DFT results

HSE12s predicts that Sc4Co2Sn5 [C2/m] (on the lattice of Y4Co2Sn5) has a computed band gap of 0.0 eV.
DFT-PBEsol predicts that monoclinic cobalt rhodium selenide CoRh₂Se₄ [No. 12] has a net moment of 0.1 μB per atom.
DFT-PBEsol predicts that orthorhombic strontium hafnium zirconium fluoride Sr₂HfZrF₁₂ [No. 21] has a hole mass (harmonic mean over directions) of 3.194 m_e.
DFT-r2SCAN gives orthorhombic AgLaPbS₂Se [No. 63] an energy of formation of -1.2 eV per atom.
DFT-r2SCAN gives Ba3SnTe4 [Pmm2] a mean electron mass of 0.74 electron masses.
HISS gives orthorhombic O₄PtSe [No. 63] a volume of 12 Å³ per atom.
rVV10 predicts that C4H5N3Se [P-1] (at 4.5 GPa) has a computed smallest direct gap of 2.805 eV.
MACE-MPA-0 (machine-learned potential) gives tetragonal intermetallic Ni₅CuAl₄ [No. 123] a bulk modulus of 166 GPa.
DFT-r2SCAN gives tetragonal Cd₄SSb₂ [No. 139] a density of states within about 0.2 eV of the Fermi level of 0.335 states/eV per atom.
DFT-r2SCAN gives hexagonal intermetallic TaIn₂ [No. 180] (using the TaSn₂ cell parameters) a density of states within about 0.2 eV of the Fermi level of 0.649 states/eV per atom.
DFT-PBEsol predicts that cubic cesium thallium aluminum chloride Cs₂TlAlCl₆ [No. 225] (-1.5% (111) biaxial strain) has a volume of 30 Å³ per atom.
DFT-HSE06 predicts that rhombohedral AlH₁₂NSi₃ [No. 160] (remark: doubtful) has a hole mass (harmonic mean over directions) of 2.296 m_e.
DFT-HSE06 gives orthorhombic CrH₄I₂O₂ [No. 53] (at 2.5 GPa) a net moment of 0.4 μB per atom.
HSE12 gives triclinic niobium(V) iodide [No. 2] a computed band gap of 1.6 eV. Experiment gives NbI5 (phase not stated) a band gap of 1.0 eV.
HISS predicts that triclinic C₈H₉NOS [No. 2] (at 1.5 GPa) (remark: doubtful) has a mean electron mass of 3.19 electron masses.
DFT (LDA) gives BaCaY2O8 [Cm] (remark: doubtful: it includes the strain energy of another functional's geometry) an energy of formation of -2.9 eV per atom.
r2SCAN50 predicts that cubic lithium zinc titanium oxide Li₂ZnTi₃O₈ [No. 198] (+1.6% (001) biaxial strain) has a computed smallest direct gap of 8.445 eV.
DFT-PBEsol predicts that orthorhombic N₆Sb₄Se [No. 58] (at 2 GPa) has a volume of 15 Å³ per atom.
PET-OMat-S (machine-learned potential) predicts that trigonal rubidium lithium manganese hydride Rb₂LiMnH₆ [No. 164] has a bulk modulus of 15 GPa.
DFT-PBEsol predicts that triclinic HfLi₄Na₄O₈Sn [No. 2] (remark: doubtful) has a hole mass (harmonic mean over directions) of 1.439 m_e.
DFT-PBEsol gives monoclinic intermetallic Cu₄LiAl [No. 12] (ε_[001] = +1%, uniaxial) a volume of 12 Å³ per atom.
DFT-PBEsol gives LaHgPb [P63mc] (remark: without LO-TO splitting) a top optical phonon of 131 cm⁻¹.
DFT-HSE06 predicts that cubic rubidium uranium bromide Rb₂UBr₆ [No. 225] (ε_biax = +4.5% in the (001) plane, all other strains zero) (remark: doubtful) has a computed band gap of 0.0 eV.
DFT-r2SCAN predicts that trigonal cobalt palladium nickel silicide CoPdNiSi₆ [No. 156] has a volume of 14 Å³ per atom.
DFT-r2SCAN gives chalcopyrite silver thioaluminate (-2% (100) biaxial strain) an energy relative to the unstrained cell of 3.718 meV/atom and a mean in-plane stress, positive in tension of -1.388 GPa.
PET-OMat-S (machine-learned potential) predicts that hexagonal titanium chromium germanide TiCr₆Ge₆ [No. 191] has a bulk modulus of 163 GPa.
DFT (LDA) predicts that orthorhombic intermetallic Rh₆NiPt [No. 65] has a net moment of 0.0 μB per atom.
DFT-HSE06 predicts that monoclinic CdPb₂S₂Se [No. 12] has a computed band gap of 1.0 eV.
TASK gives monoclinic C₆CrMo₂NbW₂ [No. 8] a density of states within about 0.4 eV of the Fermi level of 0.311 states/eV per atom.
G0W0+BSE predicts that C6H3Cl3 [C2/c] has a binding energy of the lowest direct exciton of 1.865 eV and a refractive index at 589 nm with excitons of 1.750.
DFT-HSE06 predicts that triclinic AsBa₄Hg₂P₃ [No. 1] (P1-type order, 38% pairs of dissimilar atoms) has an energy relative to the Cm order with 44% unlike pairs of 3.463 meV/atom.
DFT (LDA) predicts that cubic intermetallic Ca₈Pt [No. 225] (remark: doubtful: it includes the strain energy of another functional's geometry) has an energy of formation of -0.2 eV per atom.